With v2-sregTM, we obtain for the Co-Pd-Ni compound Co2Pd2Ni3 in C2/m, monoclinic a density of states within about 0.2 eV of the Fermi level of 0.892 states/eV per atom, a spin polarisation near the Fermi level of -73.11 % and a largest spin moment on one atom of 1.907 μB. With HSE06 hybrid DFT, we obtain for the V-Mn-Al compound V3Mn2Al in P4/mmm, tetragonal a density of states within about 0.2 eV of the Fermi level of 0.514 states/eV per atom. Calculations on Hf3C2 in P-3m1 with HSE06 hybrid DFT yield a density of states within about 0.2 eV of the Fermi level of 0.469 states/eV per atom, an elastic constant C11 of 363.2 GPa, an elastic constant C12 of 115.2 GPa, an elastic constant C13 of 68.47 GPa, an elastic constant C33 of 292.4 GPa and an elastic constant C44 of 13.32 GPa. Calculations on MnP-type MoAs in Pnma (+1.5% uniaxial strain along [010]) with HSE06 hybrid DFT yield a density of states within about 0.2 eV of the Fermi level of 0.358 states/eV per atom, an energy relative to the unstrained cell of 2.327 meV/atom and a uniaxial stress, positive in tension of 3.128 GPa. With HSE06 hybrid DFT, we obtain for TiV2N (titanium vanadium nitride) in P4/nmm, tetragonal a density of states within about 0.2 eV of the Fermi level of 0.547 states/eV per atom. With r2SCAN+SOC, we obtain for TiAg in Pm-3m a density of states within about 0.2 eV of the Fermi level of 0.739 states/eV per atom, a largest spin moment on one atom of 0.911 μB and a largest orbital moment on one atom, in size of 0.005 μB. With DFT-LDA, we obtain for Au3Ni4 in C2/m a density of states within about 0.2 eV of the Fermi level of 1.606 states/eV per atom, a spin polarisation near the Fermi level of -69.52 % and a largest spin moment on one atom of 0.446 μB. With SG4, we obtain for ScCuTe2 (scandium copper telluride) in R-3m, rhombohedral a density of states within about 0.2 eV of the Fermi level of 0.164 states/eV per atom and a mean Fermi velocity of 3.281 10⁵ m/s. With HISS+SOC, we obtain for the Pd-Pt-In compound PdPt3In4 in Im-3m, cubic (uniaxial strain ε = +1.5% along [110]) a density of states within about 0.2 eV of the Fermi level of 0.279 states/eV per atom, an energy relative to the unstrained cell of 0.612 meV/atom and a uniaxial stress, positive in tension of 0.932 GPa. With r2SCAN+SOC, we obtain for the Ti-W compound Ti2W5 in C2/m, monoclinic a density of states within about 0.2 eV of the Fermi level of 0.778 states/eV per atom. Calculations on the Fe-Au-Cu compound Fe2Au6Cu in C2/m, monoclinic with mBEEF yield a density of states within about 0.2 eV of the Fermi level of 0.613 states/eV per atom, a spin polarisation near the Fermi level of -59.06 % and a largest spin moment on one atom of 3.291 μB. With DFT (PBEsol), we obtain for Pb3Se4 in C2/m a density of states within about 0.2 eV of the Fermi level of 0.506 states/eV per atom.